## O at the Mo(110)/N-terminated wurtzite AlN(000-1) coincidence interface, most stable interstitial site that displaces no host atom, one solute atom per 0.84 nm², matched at 6:5 surface cells, rotated by 19.5°, AlN strained by 1.4% and -0.6%
r2SCAN meta-GGA results
remark: not checked against measurements; an idealized interface, with no sites tried inside the AlN; a lower, rearranged form isn't counted
E<sub>seg</sub> relative to an interstitial site in bulk Mo (negative if bound): -2.23 eV

## H at the coincidence interface of Mo(110) with two sheets of graphene, one solute atom per 1.12 nm², matched at 16:22 surface cells, rotated by 6.2°, graphene strained by -0.1% and -2.6%
r2SCAN+rVV10 results
remark: not checked against measurements; an idealized interface, with no sites tried inside the graphene
solute trapping energy at the most stable trap site relative to an interstitial site in bulk Mo, negative if trapped: -1.04 eV